Crystal & Method & Remark & Dissociation energy at 0 K [eV] \\
\hline
reaction BCl(PH3)(g) → BCl(g) + PH3(g) & r2SCAN-D4//ωB97X-D3(BJ) & not checked against measurements; a ground state's spin is unsure; the neutral has a lower form & 0.09 \\